tetragonal LaSr (#123) | PET-OMAD-S (machine-learned potential) | bulk modulus: 18 GPa